Computed values

According to rev-vdW-DF2, Cu(dmap)2 adsorbed on Al-terminated θ-CuAl2(001) precovered with 3.8 CH3 per nm² (1.83 nm² cell, dmap: 1-dimethylamino-2-propoxide) (remark: the surface itself rearranges; the layer rearranges into a higher form than its reference, and a lower one may exist; the search may have missed a lower arrangement of the layer) has a shortest bond from adsorbate Cu to surface Al of 2.38 Å, a shortest bond from adsorbate O to surface Al of 1.81 Å, a shortest bond from adsorbate N to surface Al of 2.27 Å, a longest C-C bond length within the adsorbate of 1.54 Å, a Cu-O bond length within the adsorbate of 2.19 Å and a longest C-O bond length within the adsorbate of 1.46 Å.